DFT results

Cs$_{2}$TlCuF$_{6}$ (space group Fm-3m)
functional: HSE
calculated min. direct gap: 2.33 eV
density: 5.59 g/cm3

MnAl$_{2}$O$_{5}$ (space group C2/m)
functional: r²SCAN+U
rigidity modulus: 103 GPa
elastic modulus: 253 GPa

SrCaCu (space group P63mc)
functional: GGA-PBE
formation energy from the elements: 0.1 eV/atom

Mn3Os (space group Immm)
functional: r²SCAN
net spin moment: 0.0 μ_B/atom

CaMn$_{4}$O$_{5}$ (space group R-3m)
functional: r²SCAN
r2SCAN saturation magnetization μ_0M_s: 0.00 T

LaCoAsO (space group P4/nmm)
functional: r²SCAN
density: 6.94 g/cm3
decomposition energy ΔE$_{d}$ (compound minus competing phases): -48 meV/atom
atomisation energy per atom: 5.57 eV/atom
density of states at the Fermi level: 0.25 per eV per atom

NaScTi$_{2}$O$_{6}$ (space group Pmc2$_{1}$)
functional: r²SCAN
formation energy from the elements: -3.3 eV/atom

Cu$_{3}$VSe$_{4}$ (space group I-42m)
functional: GGA-PBE
V/N: 21 Å3/atom